GdSBr (space group No. 129) was studied in TASK, where its net moment equals 2.3 μB/atom. Ni4PtCo2Fe (space group No. 47) was studied in r²SCAN+rVV10, where its net moment equals 1.3 μB/atom. Mn2GeBr6 (space group No. 162) (P-31m order with 33% unlike pairs) was studied in revM06, where its net moment equals 1.1 μB/atom. Ca2MnO3Br (space group P4/nmm) was studied in optB86b-vdW (remark: not the ground state), where its net moment equals 0.6 μB/atom. ZnFeMnV (space group No. 216) was studied in WC (remark: doubtful), where its net moment equals 0.5 μB/atom. Within DFT (LDA), C4H12Br4CuN2 (space group C2/c) (at 3 GPa) is found to have a net moment of 0.0 μB/atom. Within HLE16, ordered K0.5Rb0.5UO3 (space group No. 225) is found to have a net moment of 0.2 μB/atom. LiZnFeO3 (space group C2) was studied in DFT-PBEsol (remark: doubtful: it relaxed to a cell whose proportions differ from the given one's by over 8%), where its net moment equals 0.0 μB/atom.